ordered CdS0.5Se0.5 (space group Cm), Cm order with 50% unlike pairs | DFT (LDA) | energy per atom referenced to the Cm-ordered phase with 44% unlike pairs -1.218 meV/atom
AlAs3Ga2 (space group Cm) | PET-OMat-S (machine-learned potential) | energy per atom referenced to the Cm-ordered phase with 44% unlike pairs -0.209 meV/atom
MgO3Zn2 (space group Cm), Cm order with 39% unlike pairs | rigid-ion Morse (force field) | energy per atom referenced to the Cm-ordered phase with 44% unlike pairs -0.040 meV/atom
In2AlSb3 (space group Cm) | revTPSS (remark: doubtful: it includes the strain energy of another functional's geometry) | energy per atom referenced to the Cm-ordered phase with 44% unlike pairs -5.702 meV/atom
GaAlP2 (space group Cm) | MACE-MPA-0+D3(BJ) (machine-learned potential) | energy per atom referenced to the Cm-ordered phase with 44% unlike pairs -1.335 meV/atom
Ga3PAs2 (space group Cm) | DFT-PBE (remark: doubtful: it includes the strain energy of another functional's geometry) | energy per atom referenced to the Cm-ordered phase with 44% unlike pairs 0.488 meV/atom
InGa2Sb3 (space group Cm) | DFT-PBEsol | energy per atom referenced to the Cm-ordered phase with 44% unlike pairs 1.614 meV/atom